Calculated properties

Crystal; Space group; System; Method; Remark; Result
amorphous In-Ga-O with In:Ga = 2:1; -; "O atom (neighbours Ga at 1.85 Å (which has 4 O), In at 2.10 Å (5 O), In at 2.30 Å (5 O); 2.93 Å from the defect) at an O vacancy holding one H (charge -1; as H on metal; the missing O was bonded to 2 In and 2 Ga; nearest metals In at 1.9 Å, Ga at 2.1 Å, In at 2.2 Å, Ga at 2.3 Å and Ga at 3.4 Å)"; HSE06 ΔSCF on r²SCAN geometries; "not checked against measurements; a learned potential made the glass; it may ionize in a larger cell; metals trap two of the electrons, and in HSE06 such forms are almost never as stable as charge +1; includes a lasting rearrangement of the glass; without the cell's charged background, about 0.2 eV higher per unit of positive charge"; O 1s BE shift vs. mean O BE of the defect-free film -0.61 eV
fluorinated bixbyite Y₂O₃(111) slab with 3.1 bridge-site F atoms per nm² of surface; -; "O atom (in C2H3O2; bonded to C, and to Y of the surface) of reacted acetic acid (split into C2H3O2 (on Y) and H (on O)), coverage 0.52 per nm²"; PBEsol ΔSCF on r²SCAN+rVV10 geometries; "not checked against measurements; other products may be lower"; O 1s BE shift (reference: O attached to C in AcOH vapor) -1.42 eV
(2×2)-O_fcc/Ir(111) at θ_O = 0.25; -; "O atom (bonded to C; one of 2 alike) of intact adsorbed Co(CO)3(NO), coverage 0.98 per nm²"; PBEsol ΔSCF on r²SCAN+rVV10 geometries; "not checked against measurements; partly dissociated, with a bond stretched by over 18%; at best metastable, as a reacted form is lower"; BE(O 1s) + Φ(adsorbate-free surface) − BE(O 1s, O bonded to C in Co(CO)₃(NO) gas) -1.82 eV
amorphous Ga-Zn-O with Ga:Zn = 5:1; -; O atom (neighbours Ga at 1.85 Å (which has 4 O), Ga at 1.86 Å (5 O), Ga at 1.92 Å (5 O)), defect-free, quenched sample 5; r²SCAN ΔSCF; "not checked against measurements; a learned potential made the glass"; O 1s BE shift vs. mean O BE of the defect-free film -0.15 eV
amorphous indium gallium zinc oxide with an atomic ratio of In:Ga:Zn = 2:1:3; -; O atom (of those within 4 Å) whose 1s level changes most at an O vacancy holding one H (charge +1); HSE06 ΔSCF on r²SCAN geometries; "not checked against measurements; a learned potential made the glass; without the cell's charged background, about 0.2 eV higher per unit of positive charge; some sites include a lasting rearrangement of the glass"; "mean O 1s binding energy of 21 sites minus that of all O atoms in the defect-free film 0.11 eV; O 1s chemical shift with respect to the average O 1s binding energy in the defect-free film, lowest of 21 sites -0.80 eV; O 1s core-level shift (CLS) from the mean O 1s BE of the defect-free film, maximum across 21 sites 0.77 eV"
amorphous indium gallium zinc oxide with an atomic ratio of In:Ga:Zn = 3:1:1; -; "O atom (neighbours Ga at 1.94 Å (which has 4 O), Zn at 2.06 Å (4 O), In at 2.20 Å (5 O), In at 2.40 Å (5 O); 2.63 Å from the defect) at an O vacancy (charge +2; the missing O was bonded to 3 In; nearest metals In at 2.2 Å, In at 2.5 Å, In at 3.1 Å, Ga at 3.5 Å and In at 3.5 Å)"; LAK ΔSCF on r²SCAN geometries; "not checked against measurements; a learned potential made the glass; without the cell's charged background, about 0.2 eV higher per unit of positive charge"; O 1s BE shift vs. mean O BE of the defect-free film 0.63 eV
Al2O3 on GaN(0001); -; "O atom (bonded to 3 Al at 1.75 to 1.92 Å; 2.6 Å from the defect's centre; 2.8 Å into the amorphous Al2O3 from the interface at the Ga face (0001) of GaN) at an O vacancy with added 2 F (charge 0; 0.7 Å into the amorphous Al2O3 from the interface at the Ga face (0001) of GaN) in a stack"; HSE06 ΔSCF; "atoms' shifts narrowly missed their lab check; one small model of the interface; the glass has partly ordered"; ΔBE(O 1s) vs. the interior mean of defect-free amorphous Al₂O₃ -0.02 eV
hafnium zirconate; Pc; (Y_Zr–Ga_Hf) defect complex, polar orthorhombic phase, Hf and Zr in alternate (001) planes, charge 0, atom: O with 1 O at 1.50 Å, 1 Ga at 1.94 Å and 1 Zr at 2.32 Å, 1.9 Å from the defect; PBEsol ΔSCF on r²SCAN geometries; "such values missed their lab check; less sure, as charge may have moved towards the hole"; "O 1s BE shift referenced to the same crystallographic site in the pristine host 2.47 eV; O 1s core-level shift with respect to the site-averaged pristine bulk value 2.25 eV"
bilayer of a-HfO₂ on top of a-SiO₂; -; "O atom (bonded to 2 Si at 1.67 to 1.71 Å and 1 Hf at 2.44 Å; 3.2 Å from the defect's centre; 1.5 Å into the amorphous SiO2 from the interface) at interstitial H (charge +1; 0.1 Å into the amorphous SiO2 from the interface) in a stack"; PBEsol ΔSCF on HSE06 geometries; "atoms' shifts narrowly missed their lab check; one small model of the interface"; "change in the same atom's O 1s binding energy on introducing the defect 0.45 eV; O 1s binding-energy shift excluding final-state screening, vs. the same atom with no defect 0.43 eV; final-state relaxation contribution to the O 1s BE shift vs. the same atom with no defect 0.02 eV"
monoclinic HfO2(010) between Pt(111) electrodes; -; "O atom (bonded to 4 Hf at 2.08 to 2.30 Å; 3.8 Å from the defect's centre; 4.1 Å into the monoclinic HfO2(010) from the electrode's outer plane) at interstitial N (1.2 Å outside the electrode's outer plane) in a stack"; r²SCAN ΔSCF; "atoms' shifts narrowly missed their lab check; one small model of the interface"; change in the same atom's O 1s binding energy on introducing the defect 0.05 eV
cubic scandium sesquioxide; Ia3̄; (Hᵢ–V_Sc) defect complex, charge 0, on the Sc site with 6 O at 2.08 to 2.16 Å, atom: O with 3 Sc at 2.01 to 2.04 Å, 2.4 Å from the defect; PBEsol ΔSCF on r²SCAN geometries; such values missed their lab check; O 1s BE shift vs. pristine crystal -0.68 eV
α-cristobalite SiO2(101) with 4.9 single silanols per nm²; -; "O atom (in C8H24GeO2SbSi2; bonded to C and Ge; accepting an H bond from O; one of 2 alike) of the adsorbed product of the step O-Ge(OMe)3* + Sb(SiMe3)3 → O-Ge(OMe)2(Sb(SiMe3)2)* + SiMe3(OMe) (earlier: Ge(OMe)4 binds at O-H and loses OMe as MeOH), coverage 0.61 per nm²"; PBEsol ΔSCF on r²SCAN+rVV10 geometries; "not checked against measurements; the product may have lower forms; less sure, as electrons probably drifted into a level that the hole pulls down"; core-level O 1s binding-energy shift (relative to O bonded to C and Ge in gaseous Ge(OMe)4) -0.23 eV
bilayer of a-Al₂O₃ on top of a-InGaZnO₄; -; "O atom (bonded to 1 Zn at 1.93 Å, 2 Ga at 1.99 to 2.10 Å and 1 In at 2.14 Å; 2.4 Å from the defect's centre; 3.9 Å into the amorphous InGaZnO4 from the interface) at an O vacancy (charge 0; 3.9 Å into the amorphous InGaZnO4 from the interface) in a stack"; HSE06 ΔSCF; "atoms' shifts narrowly missed their lab check; one small model of the interface; includes a wider rearrangement of the stack"; ΔBE(O 1s) vs. the interior mean of defect-free amorphous InGaZnO₄ -0.25 eV
monoclinic HfO2(010) between TiN(001) electrodes; -; "O atom (bonded to 1 Mg at 2.05 Å and 3 Hf at 2.11 to 2.19 Å; bonded to the added Mg; 4.3 Å into the monoclinic HfO2(010) from the electrode's outer plane) at Mg on Hf's site (3.2 Å into the monoclinic HfO2(010) from the electrode's outer plane) in a stack"; LAK ΔSCF on r²SCAN geometries; "atoms' shifts narrowly missed their lab check; one small model of the interface; the stack has a lower, rebuilt form"; change in the same atom's O 1s binding energy on introducing the defect -0.28 eV
amorphous Ga2O3; -; O atom (neighbours Ga at 1.84 Å (which has 4 O), Ga at 1.94 Å (6 O), Ga at 2.02 Å (6 O), Ga at 2.22 Å (5 O)), defect-free, quenched sample 8; HSE06 ΔSCF on r²SCAN geometries; "not checked against measurements; a learned potential made the glass"; O 1s BE shift vs. mean O BE of the defect-free film -0.13 eV
a-HfO₂/1L-WS₂ heterostructure; -; "O atom (bonded to 3 Hf at 1.98 to 2.20 Å; 2.4 Å from the defect's centre; 2.6 Å into the amorphous HfO2 from the interface) at an O dangling bond (backed by three Hf) (charge -1; 1.6 Å into the amorphous HfO2 from the interface) in a stack"; PBEsol ΔSCF on HSE06+D3(BJ) geometries; "atoms' shifts narrowly missed their lab check; one small model of the interface"; "change in the same atom's O 1s binding energy on introducing the defect -0.17 eV; O 1s binding-energy shift excluding final-state screening, vs. the same atom with no defect -0.20 eV; final-state relaxation contribution to the O 1s BE shift vs. the same atom with no defect 0.03 eV"